According to DFT (r2SCAN), Y2Fe3RuAs2P2 (C2) has an average distance between Ru and its 4 nearest neighbours of 2.331 Å and an average distance between Fe and its 4 nearest neighbours of 2.259 Å.